Calculated properties

BaSrZrTiO6 (F-43m) was studied in PBE+U (remark: doubtful: the cell and its end members may not have kept one structure), where its energy of mixing ΔE_mix (reference states: Ba2ZrTiO6 and Sr2ZrTiO6, both in space group Fm-3m) equals 4.432 meV atom⁻¹.